A (10-10) slab of Mn3Sn [No. 194] (4.6 Å thin film) was studied in HSE06 hybrid DFT (remark: doubtful: it includes the strain energy of another functional's geometry), where its surface energy equals 0.6 J/m^2.

Within DFT (PBEsol), a (001) slab of Mg4In5Ga [No. 2] (13.5 Å thin film) is found to have a surface energy of 0.7 J/m^2.

Within HSEsol, a (110) slab of Ru2Co3Al5 [No. 123] (8.2 Å thin film) (remark: doubtful: it includes the strain energy of another functional's geometry) is found to have a surface energy of 2.7 J/m^2.

A (10-11) slab of PtAg2 [No. 164] (11.4 Å thin film) was studied in PET-MAD-S 1.6 (machine-learned potential), where its surface energy equals 1.4 J/m^2.

Within DFT (PBEsol), a (100) slab of HfFeP [No. 62] (12.4 Å thin film) is found to have a surface energy of 2.7 J/m^2.

A (101) slab of Nb2Co [No. 140] (7.7 Å thin film) was studied in DFT (PBEsol), where its surface energy equals 2.9 J/m^2.

A (11-20) slab of Sc3HfC2S2 [No. 156] (8.5 Å thin film) was studied in DFT (PBEsol), where its surface energy equals 2.1 J/m^2.

Within r2SCAN meta-GGA, the (110) surface of Hf5In3 [P4/mmm] (8.7 Å film) is found to have a surface energy of 1.6 J/m^2.